Task: estimate the HSE06 on r²SCAN geometries result for an O atom (bonded to 2 Ga and 1 Zn at 1.85 to 2.00 Å) in amorphous InGaZnO4 (defect-free, quenched sample 6) (remark: such values missed their lab check; a learned potential made the glass).
Answer: quadrupole coupling C_Q of ¹⁷O 4.97 MHz